First-principles data

1. Cs2CP2 (space group #12): r2SCAN meta-GGA calculated smallest direct gap 1.89 eV